At the HSE06 level, ZnIn3PTe3Se (P1) shows a V/N of 31.0 Å^3/atom.